* substitutional tin (Sn_Ga) with additional hydrogen near the a-Al2O3/a-InGa3Zn2O8 heterointerface, 0.7 Å into the amorphous InGa3Zn2O8 from interface 1: HISS (remark: one site in one model; shallow levels aren't counted) stable defect charge at EF − EV = 0, with EV that of a-InGa3Zn2O8 2 e, equilibrium charge state at EF = EC in a-InGa3Zn2O8 0.00 e
* V_GaH_2 near the interface of amorphous HfO2 on amorphous InGa3Zn2O8, 3.0 Å into the amorphous InGa3Zn2O8 from interface 1: r2SCAN (remark: one site in one model; shallow levels aren't counted; the passivant doesn't stay bonded at the defect; includes a wider rearrangement of the stack) stable defect charge at EF − EV = 0, with EV that of a-InGa3Zn2O8 2 e, equilibrium charge state at EF = EC in a-InGa3Zn2O8 -1 e